First-principles data

B2GP-PLYP-D3(BJ)//ωB97X-D3(BJ) predicts that the gas-phase dissociative electron attachment e⁻ + La(allyl)3 → La(allyl)2 + allyl⁻ (remark: not checked against measurements) has a thermochemical threshold at 0 K of 2.65 eV.

ωB97M-V//ωB97X-D3(BJ) predicts that the gas-phase dissociative ionization e⁻ + AlMe2(NC4H8) → AlMe(NC4H8) + CH3⁺ + 2 e⁻ (ligand: pyrrolidino) (remark: not checked against measurements) has a thermochemical threshold at 0 K of 13.44 eV.

PBE0-D3(BJ)//ωB97X-D3(BJ) gives the gas-phase dissociative ionization e⁻ + LaCp2Br → LaCpBr⁺ + Cp + 2 e⁻ (remark: not checked against measurements) a thermochemical threshold at 0 K of 9.48 eV.

B2GP-PLYP-D3(BJ)//ωB97X-D3(BJ) gives the gas-phase dissociative electron attachment e⁻ + RuH(hfac)(CO)2 → RuH(CO)2 + hfac⁻ (hfac: hexafluoroacetylacetonato) (remark: not checked against measurements) a thermochemical threshold at 0 K of 0.98 eV.

B2GP-PLYP-D3(BJ)//ωB97X-D3(BJ) predicts that the gas-phase dissociative electron attachment e⁻ + Y(OEt)3 → Y(OEt)2⁻ + OEt (remark: not checked against measurements; a structure keeps a stray imaginary mode) has a thermochemical threshold at 0 K of 3.96 eV.

B2GP-PLYP-D3(BJ)//ωB97X-D3(BJ) gives the gas-phase dissociative electron attachment e⁻ + Hf(NHMe)(NMe2)3 → Hf(NMe2)3⁻ + NHMe (remark: not checked against measurements) a thermochemical threshold at 0 K of 4.15 eV.

r2SCAN-D4//ωB97X-D3(BJ) gives the gas-phase dissociative ionization e⁻ + LaCl2(NHtBu) → LaCl2⁺ + NHtBu + 2 e⁻ (remark: not checked against measurements) a thermochemical threshold at 0 K of 9.70 eV.

ωB97M-V//ωB97X-D3(BJ) gives the gas-phase dissociative ionization e⁻ + Fe(dmbd)(CO)3 → Fe(CO)3⁺ + dmbd + 2 e⁻ (dmbd: 2,3-dimethylbutadiene) (remark: not checked against measurements; far from the other functionals) a thermochemical threshold at 0 K of 9.06 eV.

ωB97M-V//ωB97X-D3(BJ) predicts that the gas-phase dissociative electron attachment e⁻ + Mg(OH)(acac) → Mg(OH) + acac⁻ (acac: acetylacetonato) (remark: not checked against measurements) has a thermochemical threshold at 0 K of 2.49 eV.

CCSD(T)//ωB97X-D3(BJ) gives the gas-phase ion-pair formation e⁻ + NbF5(NH3) → NbF5⁻ + NH3⁺ + e⁻ (remark: not checked against measurements) a thermochemical threshold at 0 K of 9.47 eV.

r2SCAN-D4//ωB97X-D3(BJ) predicts that the gas-phase dissociative ionization e⁻ + Ru(CO)$_4$(py) → Ru(CO)$_4$ + pyridine⁺ + 2 e⁻ (py: pyridine) (remark: not checked against measurements) has a thermochemical threshold at 0 K of 9.96 eV.

CCSD(T)//ωB97X-D3(BJ) gives the gas-phase dissociative ionization e⁻ + TiF3(NMe2) → TiF3 + NMe2⁺ (rearranged) + 2 e⁻ (remark: not checked against measurements; some of this molecule's thresholds have a large triples correction) a thermochemical threshold at 0 K of 9.12 eV.

r2SCAN-D4//ωB97X-D3(BJ) gives the gas-phase dissociative electron attachment e⁻ + Ti(NMe2)3(O2CH) → Ti(NMe2)3⁻ + O2CH (remark: not checked against measurements; a ground state's spin is unsure) a thermochemical threshold at 0 K of 4.89 eV.

PBE0-D3(BJ)//ωB97X-D3(BJ) predicts that the gas-phase dissociative ionization e⁻ + NbF5(NMe3) → NbF5 + NMe3⁺ + 2 e⁻ (remark: not checked against measurements) has a thermochemical threshold at 0 K of 8.76 eV.

ωB97M-V//ωB97X-D3(BJ) predicts that the gas-phase dissociative ionization e⁻ + VCl3(NHtBu) → VCl3 + NHtBu⁺ (rearranged) + 2 e⁻ (remark: not checked against measurements) has a thermochemical threshold at 0 K of 7.67 eV.

r2SCAN-D4//ωB97X-D3(BJ) gives the gas-phase ion-pair formation e⁻ + Ti(NMe2)3(OSiH3) → Ti(NMe2)2(OSiH3)⁻ + NMe2⁺ (rearranged) + e⁻ (remark: not checked against measurements; a ground state's spin is unsure) a thermochemical threshold at 0 K of 9.11 eV.